Task: estimate the rev-vdW-DF2 result for MoHI3 adsorbed on the Mo(110) surface (remark: some starts fell apart, so it may be short-lived).
Answer: shortest bond from adsorbate Mo to surface Mo 2.52 Å, shortest bond from adsorbate H to surface Mo 1.91 Å, shortest bond from adsorbate I to surface Mo 2.83 Å, Mo-H bond length within the adsorbate 1.86 Å and longest Mo-I bond length within the adsorbate 3.03 Å